DFT results

crystal, system, functional, remark, ⁶⁷Zn NQCC (C_Q) [MHz]
amorphous InGaZnO4 of low density (5.24 g/cm³), "Zn atom (bonded to 4 O at 1.87 to 2.23 Å), defect-free, quenched sample 7", LAK on r²SCAN geometries, such values missed their lab check; a learned potential made the glass, -32.0